First-principles data

| Formula | Space group | System | Functional | Bond length B-C (the shortest at the defect, 96-site cell, one k-point) [Å] |
|---|---|---|---|---|
| 4H-SiC | No. 186 | Ga–B defect pair (Ga(Si)–B(Si)), 4H, q = 0, C1 defect symmetry | RPBE at r²SCAN's lattice | 1.658 |